Computed values

crystal; space group; method; result; lab value
Hf(CN2)2; Pbcn; DFT-HSE06; "theoretical Eg^dir 3.85 eV; bandgap calculated with spin–orbit coupling (SOC) 3.86 eV"; -
ScSF; P4_2/mmc; DFT-r2SCAN; theoretical Eg^dir 1.83 eV; -
pyrochlore Gd2Mn2O7; -; DFT-HSE06; theoretical Eg^dir 2.48 eV; -
Ba4Sn3O10; I4/mmm; DFT-HSE06; "theoretical Eg^dir 3.43 eV; bandgap calculated with spin–orbit coupling (SOC) 3.13 eV"; -
Mg7Cd5O12; P-3m1; DFT-HSE06; "theoretical Eg^dir 1.58 eV; bandgap calculated with spin–orbit coupling (SOC) 1.57 eV"; -
InSbSe; P3m1; DFT-HSE06; "theoretical Eg^dir 0.05 eV; bandgap calculated with spin–orbit coupling (SOC) 0.00 eV"; -
MgB3N; Immm; DFT-HSE06; theoretical Eg^dir 1.33 eV; -
AsP3S6; Pc; HSE06+D3; "theoretical Eg^dir 3.01 eV; bandgap calculated with spin–orbit coupling (SOC) 2.92 eV; density ρ 2.81 g/cm^3; energy relative to competing phases 30 meV/atom"; -
KBaMn3As3; P4/nmm; DFT-HSE06; theoretical Eg^dir 1.25 eV; -
Li6InN3; P-1; r2SCANh; "theoretical Eg^dir 2.51 eV; density ρ 3.43 g/cm^3; energy relative to competing phases 30 meV/atom"; -
NaY3SiS7; P63; DFT-HSE06; theoretical Eg^dir 3.34 eV; -
Ba3Sr2Sc4NbO13; P-1; DFT-r2SCAN; "theoretical Eg^dir 0.57 eV; bandgap calculated with spin–orbit coupling (SOC) 0.29 eV"; -
Bi2Te3O12; P-3m1; DFT-HSE06; theoretical Eg^dir 4.13 eV; -
Li2H3IO6; Cm; DFT-HSE06; theoretical Eg^dir 4.75 eV; -
KLi3Mg4V4Si16O48; P-1; DFT-HSE06; theoretical Eg^dir 4.56 eV; -
PbSnF4; P4/mmm; DFT-HSE06; theoretical Eg^dir 4.51 eV; PbSnF4 (fluorite, Fm-3m): band gap 3.5 eV (quenched to room temperature)
Mg4Te3S; Pmm2; DFT-HSE06; "theoretical Eg^dir 2.73 eV; bandgap calculated with spin–orbit coupling (SOC) 2.55 eV"; -
Sr3SnS4; I-43m; DFT-HSE06; "theoretical Eg^dir 3.09 eV; bandgap calculated with spin–orbit coupling (SOC) 2.75 eV"; -
PbGaF7; P3_121; DFT-HSE06; theoretical Eg^dir 4.89 eV; -
Ba2Sc2O5; Ima2; DFT-r2SCAN; theoretical Eg^dir 3.22 eV; -
RhTaO4; I4_1md; DFT-HSE06; theoretical Eg^dir 2.76 eV; -
Mn4VN5; I-4; DFT-HSE06; theoretical Eg^dir 0.76 eV; -
perovskite SrHfS3; Pnma; DFT-HSE06; "theoretical Eg^dir 2.31 eV; bandgap calculated with spin–orbit coupling (SOC) 2.21 eV"; -
TaNbO5; Cm; DFT-HSE06; theoretical Eg^dir 4.46 eV; -
YTeCl; Pnma; DFT-HSE06; theoretical Eg^dir 2.46 eV; -
Ba2SnSiAs4; C2/c; DFT-r2SCAN; "theoretical Eg^dir 1.07 eV; bandgap calculated with spin–orbit coupling (SOC) 1.02 eV"; -
CsNa4LiLu10O18; C2/m; DFT-HSE06; theoretical Eg^dir 5.65 eV; -
InAlN2; P1; DFT-HSE06; "theoretical Eg^dir 2.54 eV; bandgap calculated with spin–orbit coupling (SOC) 2.54 eV"; Al0.5In0.5N (alloy, wurtzite, P63mc): optical gap 2.56 eV (film, sputtered on sapphire, degenerate n-type 10^20-10^21 cm-3, Burstein-Moss shifted)
CuAl2Cr3S8; R3m; DFT-HSE06; theoretical Eg^dir 2.14 eV; -
Sn5O6; P2_1/c; DFT-HSE06; theoretical Eg^dir 2.25 eV; -
Mg9Sb2Te6; P-3m1; DFT-HSE06; theoretical Eg^dir 1.86 eV; -
RbGdIn8Ga2Te12; C2; DFT-HSE06; theoretical Eg^dir 0.83 eV; -